- RhPd₈Au₂ intermetallic (space group C2/m): r2SCAN gold electric field gradient (V_zz) -2.07 ×10²¹ V/m², η of the EFG at Au 0.14, absolute value of eQV_zz/h at the gold nucleus 27.4 MHz, highest Au NQR frequency 13.8 MHz
- junction between GaN and In₀.₁₂₅Al₀.₃₇₅Ga₀.₅N, strained to GaN (10−10): HSE06 with spin–orbit coupling (remark: this method failed a lab check: barrier for holes) hole barrier from GaN into In₀.₁₂₅Al₀.₃₇₅Ga₀.₅N 0.159 eV
- amorphous Ti58Nb25Si17: r2SCAN (remark: a learned potential made the glass) Young's modulus 105.940 GPa
- plutonium tin bromide (PuSnBr₅) (space group P-1): r2SCAN+rVV10 total magnetic moment per atom 0.71 μB per atom
- Y2OS2 (space group P21/c), O on S's site, site 4e at 0.18 0.63 0.58, in the growth that favours it most: r2SCAN with HSE06 band edges ΔH_f (E_F = E_VBM + E_g/2) 1.37 eV
- Sr₂CoPN (space group P2₁/m): r2SCAN shifted to the HSE06 gap optical absorption coefficient for vertical transitions at a wavelength of 589 nm 3.6 per μm
- Ta₂Mn₃Ni intermetallic (space group R-3m): r2SCAN θ_CW -129 K
- TiAs2O7 (space group C2/c), Al on Ti's site, in the growth that favours it most: r2SCAN with HSE06 band edges (remark: further charges may be stable) ΔH_f (E_F = E_VBM + E_g/2) 0.83 eV
- Ag₂MgGeO₄ (space group I-4): r2SCAN one-dimensional rms displacement of Ag atoms at 0 K 0.055 Å, one-dimensional rms displacement of Mg atoms at 0 K 0.053 Å, one-dimensional rms displacement of Ge atoms at 0 K 0.039 Å, one-dimensional rms displacement of O atoms at 0 K 0.061 Å
- Ni₂RhIr₂ intermetallic (space group P-3m1): r2SCAN nickel electric field gradient (V_zz) -0.59 ×10²¹ V/m², absolute value of eQV_zz/h at the nickel nucleus 2.30 MHz, highest Ni NQR frequency 1.15 MHz
- titanium iridium phosphide (TiIrP) (space group Pnma), 193Ir Mössbauer resonance: r2SCAN quadrupole splitting ΔE_Q of Ir 0.69 mm/s, iridium electric field gradient (V_zz) 3.98 ×10²¹ V/m², η of the EFG at Ir 0.92
- Zr3GeO8 (space group I-42m), neutral Zr vacancy, site 4d at 0 0.5 0.25, Zr-rich: r2SCAN formation enthalpy 15.90 eV
- Ag₂HgSnTe₃S (space group Cm): r2SCAN+rVV10 one-dimensional rms displacement of Ag atoms at 298 K 0.209 Å, one-dimensional rms displacement of Hg atoms at 298 K 0.194 Å, one-dimensional rms displacement of Sn atoms at 298 K 0.127 Å, one-dimensional rms displacement of Te atoms at 298 K 0.151 Å, one-dimensional rms displacement of S atoms at 298 K 0.143 Å
- Pm-3m FeCo(110)/I23 Bi₁₂SiO₂₀(110) interface: r2SCAN+rVV10 with HSE06 band edges (remark: this method failed a lab check: a barrier's change between two metals on one substrate) electron Schottky barrier 1.28 eV
- HfMo₃Fe₈ intermetallic (space group P3m1): r2SCAN with spin–orbit coupling Hf orbital magnetic moment (spin quantization axis along a) -0.017 μB
- La₅B₄N₉ (space group Pbcm), mobile electrons: HSE06 Seebeck coefficient α for a doping density of 1e+18/cm³ at room temperature -554 uV/K, Seebeck coefficient α for a doping density of 1e+19/cm³ at room temperature -357 uV/K, Seebeck coefficient α for a doping density of 1e+20/cm³ at room temperature -174 uV/K, Seebeck coefficient α for a doping density of 1e+21/cm³ at room temperature -48 uV/K